O vacancy near the interface of amorphous HfO$_{2}$ on monolayer WSe$_{2}$, 4.2 Å into the amorphous HfO2 from interface 2, at a site bonded to 3 Hf
functional: TASK
remark: one site in one model; one charge is only metastable; a nearby site is lower; a lower state of another sort isn't counted; a lower structure may be missing; the same calculation in HSE06 missed its lab check
transition level above valence band of monolayer WSe2 (+2/+1): 1.53 eV